With MS-PBEl, we obtain for TiIrSi in P-62m, hexagonal (remark: doubtful: it includes the strain energy of another functional's geometry) an energy of formation of -0.96 eV/atom.